LaYCo2 intermetallic (Pmc21) by r2SCAN → EFG tensor eigenvalue V_zz for La -11.0 ×10²¹ V/m², asymmetry parameter of the electric field gradient at La 0.18, size of the La NMR quadrupolar coupling C_Q 54.7 MHz, La NQR frequency ν_NQR (highest line) 11.7 MHz, EFG tensor eigenvalue V_zz for Y 6.92 ×10²¹ V/m², asymmetry parameter of the electric field gradient at Y 0.89
Y2IrTe (yttrium iridium telluride) (R3m) by r2SCAN+rVV10 → density of states at the Fermi level 0.64 per eV per atom
SrPd3Ag9 (C2/m) by r2SCAN → σ_abs/V for a small spherical nanoparticle in water at λ = 400–700 nm 29 μm²/μm³, σ_abs/V for a small spherical nanoparticle in water at λ = 700–1350 nm 4.5 μm²/μm³
KZn2Cl5 (potassium zinc chloride) (P21/m) by r2SCAN+rVV10 → size of the Zn NMR quadrupolar coupling C_Q 16.0 MHz, Zn NQR frequency ν_NQR (highest line) 4.57 MHz